Relaxed structures from a DFT study of these cases:
- a Ga dangling bond (backed by three N) with added S near the interface of Si3N4 on the polar faces of GaN
- a Ga dangling bond (backed by three N) near the interface of Si3N4 on the polar faces of GaN

They can include metastable forms and reference structures, such as a clean host or a free molecule. Learned potentials proposed many of the starting structures, and made any amorphous part.

A periodic cell (Ga75H20N146SSi50, charge +2, net moment 1 μB), relaxed in r2SCAN:
292
Lattice="11.4786 0 0 -0.4415 11.4701 0 -0.2932 -0.2245 23.9293" pbc="T T T"
H 7.206 10.308 0.021
N 10.151 1.248 0.461
N 0.03 6.644 0.545
N 9.181 4.425 0.689
N 1.678 0.442 0.827
N 6.986 1.977 0.792
N 3.841 2.723 0.844
N 0.76 3.577 0.846
N 6.125 4.991 0.769
N 2.16 8.864 0.823
N 10.528 9.645 0.777
N 4.296 11.104 0.776
N 3.052 5.781 0.857
N 8.296 7.363 0.92
N 5.255 8.085 0.887
N 7.404 10.412 1.005
Ga 8.722 2.517 1.26
Ga 10.125 7.849 1.343
Ga 9.219 10.974 1.314
Ga 6.523 0.286 1.449
Ga 0.402 1.688 1.365
Ga 5.689 3.181 1.414
Ga 10.946 4.886 1.425
Ga 4.742 6.27 1.414
Ga 1.782 7.035 1.364
Ga 0.832 10.19 1.374
Ga 3.362 0.909 1.451
Ga 2.582 4.095 1.47
Ga 7.837 5.572 1.465
Ga 3.909 9.345 1.481
Ga 6.989 8.619 1.552
N 0.342 1.738 3.336
N 8.782 2.506 3.268
N 10.954 4.83 3.34
N 1.681 7.082 3.345
N 10.092 7.841 3.303
N 0.8 10.119 3.349
N 9.203 10.934 3.288
N 6.519 0.196 3.399
N 3.46 0.944 3.401
N 5.642 3.258 3.371
N 2.56 3.998 3.408
N 7.861 5.546 3.382
N 4.802 6.312 3.382
N 3.898 9.361 3.401
N 6.989 8.608 3.455
Ga 1.667 0.443 3.974
Ga 10.073 1.232 3.977
Ga 6.999 1.994 3.954
Ga 3.889 2.728 4.022
Ga 0.79 3.508 3.987
Ga 9.197 4.266 3.979
Ga 6.088 5.027 4.016
Ga 3.013 5.802 3.977
Ga -0.065 6.599 4.008
Ga 8.337 7.331 4.009
Ga 5.216 8.078 4.045
Ga 2.109 8.854 4
Ga 10.513 9.64 3.957
Ga 7.44 10.421 3.994
Ga 4.329 11.151 4.043
N 10.066 1.208 5.942
N 6.988 1.975 5.926
N 0.791 3.499 5.944
N 9.196 4.261 5.933
N 3.006 5.787 5.944
N 2.113 8.851 5.95
N 10.501 9.628 5.918
N 7.433 10.398 5.949
N 1.666 0.438 5.952
N 3.884 2.725 5.978
N 6.096 5.017 5.96
N -0.084 6.567 5.957
N 8.322 7.328 5.952
N 5.21 8.075 5.982
N 4.324 11.141 5.994
Ga 6.544 0.195 6.574
Ga 3.426 0.946 6.598
Ga 0.35 1.72 6.584
Ga 8.742 2.479 6.573
Ga 5.657 3.229 6.578
Ga 2.557 4.007 6.581
Ga 10.961 4.774 6.577
Ga 7.864 5.538 6.553
Ga 4.766 6.282 6.588
Ga 1.695 7.064 6.578
Ga 10.082 7.857 6.582
Ga 6.984 8.608 6.561
Ga 3.875 9.345 6.583
Ga 0.784 10.119 6.574
Ga 9.194 10.895 6.588
N 6.53 0.176 8.543
N 8.73 2.478 8.535
N 5.648 3.213 8.541
N 10.973 4.762 8.538
N 7.856 5.54 8.497
N 4.765 6.258 8.544
N 1.699 7.051 8.528
N 10.084 7.867 8.537
N 6.971 8.603 8.512
N 3.868 9.315 8.529
N 0.781 10.089 8.544
N 3.416 0.932 8.577
N 0.347 1.711 8.558
N 2.554 3.989 8.553
N 9.187 10.886 8.559
Ga 9.184 4.28 9.111
Ga 6.108 4.995 9.146
Ga -0.073 6.571 9.12
Ga 8.309 7.329 9.101
Ga 5.213 8.05 9.123
Ga 4.314 11.092 9.107
Ga 1.629 0.391 9.168
Ga 10.054 1.207 9.166
Ga 6.97 1.954 9.178
Ga 3.881 2.731 9.171
Ga 0.808 3.482 9.213
Ga 2.994 5.767 9.187
Ga 2.109 8.823 9.189
Ga 10.511 9.639 9.24
Ga 7.414 10.372 9.165
N 9.182 4.319 11.045
N 8.319 7.35 11.022
N 1.599 0.336 11.141
N 10.031 1.223 11.122
N 6.118 4.956 11.11
N -0.071 6.596 11.05
N 5.223 8.009 11.071
N 7.383 10.373 11.148
N 4.268 11.029 11.064
N 6.97 1.933 11.165
N 3.876 2.696 11.17
N 0.809 3.474 11.236
N 2.991 5.741 11.154
N 2.119 8.785 11.159
N 10.501 9.693 11.283
Ga 3.38 0.845 11.505
Ga 10.95 4.83 11.629
Ga 6.438 0.134 11.72
Ga 8.752 2.55 11.681
Ga 7.853 5.601 11.696
Ga 4.78 6.22 11.702
Ga 10.068 7.849 11.707
Ga 6.977 8.559 11.685
Ga 3.902 9.229 11.729
Ga 0.318 1.658 11.815
Ga 5.655 3.195 11.771
Ga 1.665 7.002 11.801
Ga 9.093 10.97 11.794
Ga 2.577 3.995 11.901
Ga 0.856 10.023 11.949
H 0.25 1.424 13.373
N 8.963 2.964 13.541
N 6.022 -0.019 13.559
N 10.835 5.148 13.592
N 8.09 5.776 13.611
N 4.954 6.102 13.617
N 10.023 7.777 13.614
N 6.98 8.268 13.584
N 1.451 7.022 13.743
N 4.035 8.672 13.74
S 3.257 1.347 13.761
N 8.978 0.029 13.926
N 5.586 3.179 13.876
N 2.935 4.175 13.863
N 1.42 9.676 13.939
H 0.019 4.467 13.97
H 6.559 3.436 14.074
Si 9.165 4.585 14.064
Si 8.414 7.416 14.137
H 4.242 9.616 14.105
Si 5.489 7.614 14.194
Si -0.188 6.801 14.257
Si 4.588 4.646 14.404
H 9.291 10.994 14.409
H 0.431 2.489 14.545
Si 2.365 8.291 14.476
Si 5.54 1.342 14.598
Si 6.911 11.18 14.61
Si 8.74 1.742 14.67
N 2.362 0.693 14.991
N 7.198 1.393 15.233
Si 1.065 10.704 15.176
N 0.563 3.148 15.321
Si 2.167 3.807 15.396
N 9.224 4.419 15.734
N -0.577 10.97 15.712
N 8.512 7.89 15.841
N 5.716 7.668 15.902
N 9.809 1.923 16.045
N 3.442 2.761 16.007
N -0.349 6.801 16.007
N 6.663 10.193 15.953
N 4.835 0.475 16.073
N 4.724 4.887 16.123
Si 10.556 3.488 16.223
N 2.802 8.088 16.187
H 9.088 5.237 16.314
Si 3.277 1.149 16.425
N 1.933 5.217 16.411
Si 7.077 8.595 16.446
Si 10.881 0.843 16.589
Si 9.864 7.637 16.88
Si 4.403 7.935 16.908
N 1.485 10.286 16.872
Si 5.395 10.863 17.001
H 6.459 2.113 17.083
Si 4.614 3.431 17.082
Si 3.43 5.429 17.219
Si 0.491 5.761 17.172
Si -0.151 10.314 17.332
N 11.05 4.224 17.646
Si 2.596 9.236 17.6
N 4.328 9.574 17.55
N 5.772 2.427 17.773
H 6.845 6.076 17.826
N 2.491 1.389 17.904
N 10.437 9.017 17.866
N -0.182 0.36 18.134
N 9.431 6.504 18.082
N 4.055 6.728 18.109
N 6.939 0.153 18.223
N 7.129 8.784 18.162
N 3.509 4.067 18.256
H 2.133 0.621 18.447
N 0.627 6.769 18.585
Si 7.961 6.03 18.785
H 8.684 2.172 18.859
Si 7.411 10.362 18.921
Si 2.669 2.776 18.95
Si 10.062 3.908 19.105
Si 5.965 1.309 19.189
N 9.64 2.22 19.2
N 8.372 4.462 19.339
N 2.109 8.9 19.297
Si 10.593 6.538 19.381
N 9.007 10.664 19.544
Si 10.318 0.704 19.601
Si 10.166 9.325 19.612
Si 6.521 8.134 19.732
Si 4.289 6.292 19.838
N 5.004 -0.044 19.937
Si 1.624 7.301 19.939
N 1.31 3.053 19.989
N 3.852 2.306 20.077
N 10.949 5.01 20.09
N 5.445 4.921 20.167
N 7.527 6.878 20.248
N 2.579 5.896 20.286
N 9.917 7.814 20.288
N 4.911 7.936 20.274
N 6.656 9.759 20.334
N 6.435 2.505 20.403
N 2.162 0.353 20.494
Si 7.124 4.093 20.454
Si 1.144 4.687 20.64
N 0.011 9.918 20.574
Si 1.749 10.096 20.579
Si 3.803 0.759 20.792
Si 4.912 3.383 20.76
Si 4.806 9.752 20.811
Si 1.153 1.619 21.087
N 11.015 0.938 21.218
H -0.365 10.677 21.154
Si 8.723 7.406 21.47
H 0.168 8.255 21.516
N 0.714 7.395 21.552
N 3.157 9.903 21.659
Si 7.28 10.116 21.936
N 8.375 0.319 22.132
N 7.37 4.35 22.184
N 0.788 4.854 22.338
N 8.235 8.775 22.323
H 7.559 0.869 22.427
N 4.516 3.657 22.408
N 9.565 6.058 22.353
N 5.542 10.171 22.406
N 4.093 0.962 22.465
N 10.128 3.061 22.528
Si 9.801 1.288 22.567
N 1.693 2.327 22.552
H 5.481 6.14 22.57
Si -0.151 6.263 22.661
Si 8.975 4.429 22.849
Si 5.784 4.746 22.955
Si 4.063 10.851 22.964
Si 3.441 2.425 23.058
Si 0.389 3.376 23.059
H 1.923 8.63 23.731
H 10.152 9.4 23.685
H 7.946 7.279 23.838
H 4.999 7.904 23.796

A periodic cell (Ga75H20N146SSi50, net moment 1 μB), relaxed in r2SCAN:
292
Lattice="11.4786 0 0 -0.4415 11.4701 0 -0.2932 -0.2245 23.9293" pbc="T T T"
H 7.211 10.3 0.02
N 10.151 1.235 0.461
N 0.028 6.627 0.543
N 9.179 4.409 0.688
N 1.676 0.428 0.833
N 6.986 1.963 0.795
N 3.837 2.711 0.84
N 0.759 3.564 0.841
N 6.126 4.977 0.765
N 2.159 8.85 0.822
N 10.528 9.631 0.775
N 4.294 11.09 0.778
N 3.051 5.769 0.859
N 8.296 7.349 0.919
N 5.256 8.072 0.885
N 7.405 10.399 1.006
Ga 8.727 2.502 1.256
Ga 10.126 7.833 1.339
Ga 9.22 10.964 1.311
Ga 6.521 0.271 1.446
Ga 3.364 0.897 1.448
Ga 0.399 1.677 1.361
Ga 5.686 3.168 1.407
Ga 10.945 4.872 1.419
Ga 4.745 6.254 1.409
Ga 1.778 7.021 1.36
Ga 0.831 10.176 1.373
Ga 2.579 4.08 1.465
Ga 7.838 5.557 1.46
Ga 6.99 8.607 1.549
Ga 3.909 9.333 1.48
N 0.344 1.727 3.334
N 8.784 2.494 3.267
N 10.956 4.817 3.338
N 1.681 7.07 3.343
N 10.094 7.829 3.301
N 0.802 10.106 3.348
N 9.207 10.923 3.287
N 6.521 0.183 3.397
N 3.461 0.932 3.399
N 5.643 3.246 3.366
N 2.561 3.986 3.404
N 7.863 5.534 3.379
N 4.804 6.3 3.378
N 3.899 9.348 3.399
N 6.991 8.596 3.452
Ga 1.669 0.432 3.978
Ga 10.076 1.221 3.981
Ga 7.001 1.983 3.955
Ga 3.89 2.717 4.023
Ga 0.792 3.496 3.991
Ga 9.2 4.253 3.981
Ga 6.09 5.014 4.017
Ga 3.014 5.79 3.979
Ga -0.063 6.586 4.011
Ga 8.339 7.319 4.011
Ga 5.219 8.065 4.046
Ga 2.11 8.842 4.003
Ga 10.515 9.629 3.96
Ga 7.443 10.41 3.996
Ga 4.331 11.14 4.046
N 10.071 1.199 5.942
N 6.992 1.965 5.923
N 0.796 3.488 5.944
N 9.201 4.25 5.932
N 3.009 5.776 5.942
N 2.116 8.84 5.948
N 10.505 9.618 5.917
N 7.439 10.388 5.947
N 1.669 0.428 5.951
N 3.888 2.716 5.974
N 6.1 5.005 5.958
N -0.08 6.556 5.957
N 8.326 7.317 5.95
N 5.215 8.065 5.979
N 4.328 11.131 5.99
Ga 6.55 0.185 6.583
Ga 3.43 0.937 6.607
Ga 0.355 1.71 6.6
Ga 8.746 2.468 6.583
Ga 5.659 3.217 6.588
Ga 2.562 3.995 6.595
Ga 10.966 4.761 6.589
Ga 7.868 5.526 6.56
Ga 4.769 6.271 6.596
Ga 1.699 7.053 6.587
Ga 10.086 7.849 6.592
Ga 6.988 8.599 6.569
Ga 3.878 9.335 6.589
Ga 0.788 10.109 6.587
Ga 9.2 10.886 6.598
N 6.539 0.166 8.541
N 8.736 2.467 8.536
N 5.65 3.201 8.54
N 10.98 4.752 8.541
N 7.861 5.53 8.496
N 4.771 6.249 8.542
N 1.705 7.041 8.529
N 10.089 7.862 8.539
N 6.978 8.597 8.512
N 3.872 9.305 8.525
N 0.786 10.081 8.546
N 3.422 0.922 8.569
N 0.354 1.704 8.566
N 2.561 3.978 8.555
N 9.196 10.879 8.558
Ga 9.189 4.269 9.127
Ga -0.069 6.563 9.133
Ga 8.314 7.319 9.113
Ga 5.218 8.042 9.133
Ga 4.319 11.084 9.118
Ga 1.642 0.382 9.191
Ga 10.06 1.198 9.192
Ga 6.975 1.946 9.196
Ga 3.884 2.717 9.203
Ga 0.821 3.474 9.245
Ga 6.111 4.981 9.159
Ga 3.001 5.756 9.206
Ga 2.114 8.814 9.206
Ga 7.427 10.367 9.182
Ga 10.517 9.637 9.267
N 9.185 4.311 11.048
N 8.322 7.342 11.025
N 1.609 0.322 11.142
N 10.038 1.216 11.135
N 6.121 4.942 11.106
N -0.069 6.592 11.05
N 5.232 8.005 11.069
N 7.406 10.367 11.148
N 4.284 11.012 11.052
N 6.975 1.924 11.166
N 3.88 2.678 11.175
N 3.001 5.734 11.153
N 2.125 8.776 11.163
N 0.823 3.472 11.252
N 10.506 9.691 11.291
Ga 3.393 0.814 11.567
Ga 6.45 0.118 11.727
Ga 8.756 2.541 11.709
Ga 10.954 4.824 11.651
Ga 7.85 5.592 11.711
Ga 4.788 6.215 11.715
Ga 10.07 7.847 11.72
Ga 6.984 8.559 11.696
Ga 3.909 9.224 11.742
Ga 0.335 1.65 11.836
Ga 5.652 3.181 11.801
Ga 1.671 6.988 11.816
Ga 9.1 10.972 11.866
Ga 2.599 3.99 11.982
Ga 0.866 10.014 11.987
H 0.254 1.391 13.38
N 6.063 -0.074 13.554
N 8.95 2.961 13.555
N 10.803 5.178 13.575
N 8.079 5.78 13.616
N 5.019 6.116 13.607
N 10.007 7.8 13.62
N 6.985 8.29 13.591
N 1.425 7.04 13.738
N 4.029 8.676 13.739
S 3.273 1.298 13.752
N 9.015 0.01 13.936
N 5.582 3.175 13.862
N 2.953 4.313 13.859
N 1.405 9.678 13.938
H -0.015 4.503 14.001
H 6.555 3.414 14.081
Si 9.154 4.587 14.075
Si 8.404 7.419 14.142
H 4.231 9.622 14.102
Si 5.494 7.625 14.194
Si -0.206 6.809 14.254
Si 4.567 4.67 14.383
H 0.444 2.587 14.464
Si 2.346 8.296 14.474
H 9.34 11.04 14.478
Si 5.514 1.29 14.571
Si 6.942 11.173 14.617
Si 8.761 1.74 14.716
N 2.323 0.669 15.008
N 0.548 3.341 15.149
N 7.192 1.377 15.225
Si 1.032 10.694 15.197
Si 2.181 3.865 15.312
N 9.235 4.407 15.738
N -0.599 10.989 15.718
N 8.494 7.87 15.848
N 5.703 7.671 15.905
N 9.856 1.891 16.036
N 3.409 2.765 15.986
N -0.362 6.796 16.006
N 6.659 10.185 15.962
N 4.821 0.464 16.063
N 4.727 4.879 16.119
Si 10.588 3.453 16.187
N 2.796 8.085 16.181
H 9.106 5.215 16.329
Si 3.244 1.15 16.39
N 1.94 5.23 16.421
Si 7.066 8.589 16.45
Si 11.198 1.039 16.597
Si 9.848 7.621 16.882
Si 4.385 7.934 16.906
N 1.419 10.229 16.89
Si 4.598 3.408 17.05
Si 5.375 10.855 16.988
H 6.433 2.08 17.065
Si 3.433 5.41 17.216
Si 0.492 5.749 17.16
Si -0.248 10.314 17.299
N 11.054 4.217 17.626
Si 2.562 9.229 17.597
N 4.307 9.568 17.559
N 5.758 2.408 17.764
H 6.826 6.06 17.832
N 2.543 1.349 17.92
N 10.39 8.989 17.87
N 9.415 6.48 18.08
N 4.053 6.715 18.108
N 6.927 0.133 18.227
N -0.175 0.29 18.18
N 7.114 8.764 18.168
N 3.517 4.046 18.256
H 2.109 0.586 18.412
N 0.613 6.755 18.587
H 8.772 2.122 18.676
Si 7.949 6.008 18.781
Si 2.667 2.751 18.936
Si 7.403 10.344 18.923
Si 10.065 3.881 19.075
Si 5.964 1.291 19.176
N 9.639 2.197 19.206
N 8.364 4.44 19.331
N 2.107 8.877 19.315
Si 10.579 6.517 19.37
Si 10.329 0.668 19.56
Si 10.158 9.309 19.609
N 8.982 10.636 19.583
Si 6.507 8.114 19.729
Si 4.276 6.277 19.827
Si 1.613 7.283 19.933
N 4.997 -0.053 19.951
N 1.298 3.031 19.977
N 3.819 2.304 20.11
N 10.935 4.986 20.083
N 5.438 4.91 20.177
N 7.516 6.859 20.248
N 2.567 5.875 20.283
N 9.913 7.791 20.291
N 4.9 7.916 20.283
N 6.636 9.739 20.337
N 6.415 2.488 20.399
Si 7.121 4.063 20.441
N 2.155 0.328 20.512
Si 1.131 4.664 20.621
N -0.002 9.88 20.613
Si 1.733 10.073 20.585
Si 3.792 0.749 20.793
Si 4.901 3.373 20.756
Si 4.796 9.736 20.809
Si 1.14 1.599 21.072
N 11.001 0.922 21.214
H -0.376 10.657 21.169
Si 8.715 7.388 21.46
H 0.168 8.24 21.521
N 0.709 7.375 21.561
N 3.151 9.88 21.673
Si 7.273 10.094 21.928
N 8.366 0.292 22.157
N 7.369 4.323 22.18
N 0.78 4.834 22.329
N 8.22 8.748 22.329
N 4.516 3.643 22.414
N 9.557 6.039 22.357
N 5.538 10.151 22.415
H 7.556 0.833 22.483
N 4.087 0.945 22.472
Si 9.801 1.267 22.544
N 1.685 2.308 22.547
N 10.123 3.043 22.533
H 5.489 6.127 22.573
Si -0.156 6.244 22.648
Si 8.973 4.41 22.841
Si 5.786 4.729 22.944
Si 3.434 2.41 23.049
Si 0.384 3.358 23.049
Si 4.057 10.832 22.959
H 1.922 8.618 23.729
H 10.153 9.386 23.683
H 7.949 7.274 23.836
H 5.001 7.896 23.794

A periodic cell (Ga75H20N146SSi50, charge +3), relaxed in r2SCAN:
292
Lattice="11.4786 0 0 -0.4415 11.4701 0 -0.2932 -0.2245 23.9293" pbc="T T T"
H 7.197 10.314 0.016
N 10.15 1.249 0.457
N 0.027 6.647 0.541
N 9.179 4.426 0.686
N 6.983 1.981 0.796
N 3.84 2.727 0.842
N 0.755 3.581 0.845
N 6.122 4.994 0.763
N 2.159 8.868 0.813
N 10.525 9.648 0.767
N 4.294 11.106 0.774
N 1.674 0.454 0.881
N 3.043 5.784 0.908
N 8.291 7.365 0.913
N 5.252 8.089 0.878
N 7.401 10.415 1
Ga 8.722 2.521 1.261
Ga 10.115 7.852 1.34
Ga 9.213 10.975 1.313
Ga 0.376 1.707 1.376
Ga 5.689 3.188 1.416
Ga 10.939 4.891 1.425
Ga 4.763 6.279 1.413
Ga 1.758 7.054 1.372
Ga 0.823 10.177 1.371
Ga 6.524 0.286 1.451
Ga 3.385 0.915 1.46
Ga 2.57 4.071 1.477
Ga 7.837 5.575 1.462
Ga 6.988 8.623 1.548
Ga 3.909 9.348 1.48
N 0.339 1.741 3.336
N 8.78 2.508 3.264
N 10.952 4.832 3.338
N 1.678 7.085 3.341
N 10.089 7.844 3.297
N 0.799 10.124 3.34
N 9.201 10.937 3.284
N 6.518 0.199 3.397
N 3.457 0.947 3.401
N 5.64 3.26 3.368
N 2.558 4.003 3.407
N 7.858 5.549 3.377
N 4.795 6.314 3.373
N 6.986 8.61 3.45
N 3.896 9.364 3.396
Ga 1.665 0.447 3.981
Ga 10.067 1.232 3.981
Ga 6.998 1.996 3.958
Ga 3.89 2.732 4.027
Ga 0.784 3.513 3.993
Ga 9.193 4.269 3.98
Ga 6.088 5.029 4.016
Ga 3.01 5.806 3.985
Ga -0.072 6.601 4.009
Ga 8.334 7.334 4.009
Ga 5.215 8.083 4.044
Ga 2.11 8.86 4.001
Ga 10.508 9.643 3.956
Ga 7.439 10.422 3.995
Ga 4.331 11.152 4.047
N 10.064 1.21 5.94
N 6.987 1.977 5.925
N 0.79 3.501 5.942
N 9.194 4.263 5.93
N 3.004 5.789 5.942
N 8.321 7.33 5.949
N 2.111 8.853 5.945
N 10.5 9.63 5.913
N 7.432 10.399 5.946
N 1.664 0.44 5.951
N 3.882 2.728 5.977
N 6.093 5.02 5.956
N -0.085 6.569 5.953
N 5.208 8.076 5.977
N 4.322 11.143 5.992
Ga 6.544 0.197 6.576
Ga 3.424 0.947 6.602
Ga 0.348 1.721 6.587
Ga 8.74 2.482 6.575
Ga 5.657 3.232 6.58
Ga 2.555 4.009 6.586
Ga 10.958 4.776 6.579
Ga 7.863 5.54 6.553
Ga 4.764 6.284 6.591
Ga 1.692 7.066 6.58
Ga 10.08 7.859 6.582
Ga 6.983 8.61 6.561
Ga 3.873 9.346 6.583
Ga 0.782 10.12 6.577
Ga 9.192 10.896 6.589
N 6.53 0.178 8.543
N 8.729 2.479 8.534
N 5.646 3.215 8.54
N 10.972 4.763 8.536
N 7.855 5.541 8.495
N 4.764 6.26 8.543
N 1.698 7.053 8.527
N 10.083 7.868 8.534
N 6.97 8.604 8.511
N 3.867 9.317 8.527
N 0.781 10.091 8.543
N 3.415 0.934 8.578
N 0.345 1.713 8.558
N 2.553 3.991 8.551
N 9.186 10.887 8.558
Ga 9.183 4.281 9.113
Ga 6.107 4.997 9.146
Ga -0.075 6.572 9.121
Ga 8.308 7.33 9.101
Ga 5.213 8.051 9.124
Ga 4.315 11.093 9.106
Ga 1.627 0.393 9.168
Ga 10.053 1.209 9.168
Ga 6.97 1.957 9.178
Ga 3.88 2.735 9.173
Ga 0.808 3.484 9.216
Ga 2.993 5.769 9.188
Ga 2.109 8.824 9.188
Ga 10.509 9.639 9.239
Ga 7.413 10.373 9.165
N 9.182 4.319 11.046
N -0.071 6.596 11.05
N 8.319 7.351 11.021
N 1.599 0.337 11.142
N 10.032 1.224 11.123
N 6.118 4.957 11.109
N 5.223 8.011 11.07
N 7.382 10.374 11.149
N 4.269 11.03 11.063
N 6.97 1.936 11.164
N 3.874 2.7 11.172
N 0.81 3.476 11.236
N 2.992 5.742 11.152
N 2.119 8.786 11.159
N 10.5 9.692 11.281
Ga 3.381 0.85 11.492
Ga 10.95 4.83 11.628
Ga 6.439 0.139 11.714
Ga 8.752 2.55 11.683
Ga 7.853 5.601 11.694
Ga 4.78 6.221 11.699
Ga 10.068 7.848 11.707
Ga 6.977 8.559 11.685
Ga 3.901 9.229 11.728
Ga 0.319 1.662 11.814
Ga 5.654 3.198 11.771
Ga 1.666 7.001 11.797
Ga 9.093 10.97 11.792
Ga 2.575 4.001 11.913
Ga 0.854 10.022 11.942
H 0.261 1.428 13.374
N 8.967 2.96 13.545
N 6.024 0.003 13.56
N 10.84 5.143 13.596
N 8.094 5.775 13.609
N 4.958 6.1 13.614
N 10.025 7.774 13.614
N 6.982 8.268 13.585
N 1.451 7.021 13.74
N 4.037 8.671 13.741
S 3.281 1.319 13.765
N 8.977 0.028 13.932
N 5.583 3.181 13.877
N 2.922 4.181 13.864
N 1.416 9.662 13.941
H 0.026 4.463 13.966
H 6.553 3.451 14.077
Si 9.167 4.582 14.065
Si 8.416 7.415 14.137
H 4.24 9.611 14.115
Si 5.492 7.61 14.194
Si -0.187 6.798 14.258
Si 4.567 4.646 14.396
H 9.289 10.991 14.412
H 0.421 2.479 14.548
Si 2.371 8.282 14.477
Si 5.547 1.359 14.601
Si 6.911 11.178 14.616
Si 8.747 1.74 14.675
N 2.406 0.655 14.986
N 7.199 1.393 15.235
Si 1.064 10.687 15.18
N 0.566 3.111 15.347
Si 2.17 3.797 15.386
N 9.224 4.423 15.736
N -0.566 10.99 15.709
N 8.516 7.889 15.841
N 5.719 7.663 15.903
N 3.447 2.746 16.003
N -0.346 6.8 16.009
N 6.663 10.189 15.954
N 4.849 0.473 16.082
N 9.798 1.922 16.061
N 4.714 4.883 16.118
Si 10.548 3.486 16.23
N 2.805 8.08 16.188
H 9.09 5.243 16.312
Si 3.291 1.139 16.435
N 1.928 5.203 16.414
Si 7.079 8.59 16.445
Si 10.913 0.872 16.585
Si 9.867 7.637 16.879
Si 4.406 7.928 16.907
N 1.483 10.277 16.875
Si 5.403 10.857 17.007
H 6.465 2.115 17.088
Si 4.615 3.427 17.077
Si 3.426 5.424 17.216
Si 0.49 5.756 17.172
Si -0.156 10.322 17.332
N 4.327 9.57 17.549
Si 2.596 9.228 17.6
N 11.046 4.223 17.653
N 5.774 2.427 17.775
H 6.847 6.074 17.828
N 2.492 1.379 17.906
N 10.438 9.019 17.863
N -0.177 0.368 18.134
N 9.435 6.506 18.084
N 4.053 6.722 18.109
N 6.944 0.151 18.226
N 7.13 8.782 18.162
N 3.509 4.061 18.254
H 2.136 0.612 18.451
N 0.63 6.765 18.588
H 8.694 2.168 18.838
Si 7.964 6.03 18.785
Si 2.671 2.769 18.949
Si 7.416 10.359 18.922
Si 10.061 3.905 19.11
Si 5.97 1.306 19.189
N 9.638 2.219 19.209
N 8.376 4.464 19.344
N 2.113 8.894 19.299
Si 10.595 6.54 19.381
N 9.011 10.662 19.544
Si 10.319 0.703 19.597
Si 10.17 9.324 19.611
Si 6.523 8.133 19.731
Si 4.292 6.291 19.835
N 5.008 -0.048 19.938
Si 1.628 7.298 19.94
N 1.318 3.05 19.996
N 3.855 2.301 20.076
N 10.959 5.01 20.095
N 5.446 4.92 20.167
N 7.53 6.878 20.249
N 2.582 5.892 20.29
N 9.922 7.814 20.291
N 4.913 7.934 20.273
N 6.66 9.756 20.336
N 6.435 2.504 20.405
N 2.165 0.349 20.496
Si 7.125 4.091 20.452
Si 1.158 4.687 20.639
N 0.015 9.915 20.575
Si 1.752 10.092 20.578
Si 3.806 0.755 20.791
Si 4.912 3.382 20.756
Si 4.81 9.748 20.809
Si 1.153 1.613 21.085
N 11.015 0.935 21.218
H -0.363 10.675 21.152
Si 8.725 7.407 21.467
H 0.173 8.254 21.518
N 0.719 7.394 21.555
N 3.16 9.901 21.66
Si 7.283 10.114 21.935
N 8.375 0.318 22.13
N 7.369 4.35 22.184
N 0.798 4.852 22.343
N 9.569 6.054 22.348
N 8.241 8.775 22.326
H 7.555 0.873 22.404
N 4.51 3.659 22.406
N 5.546 10.167 22.407
N 4.094 0.96 22.465
N 10.129 3.062 22.526
Si 9.799 1.287 22.559
N 1.687 2.312 22.563
H 5.474 6.141 22.566
Si -0.149 6.263 22.657
Si 8.974 4.429 22.846
Si 5.784 4.748 22.947
Si 4.067 10.848 22.96
Si 3.444 2.422 23.054
Si 0.382 3.372 23.055
H 1.922 8.63 23.721
H 10.14 9.398 23.677
H 7.94 7.285 23.831
H 5 7.912 23.787
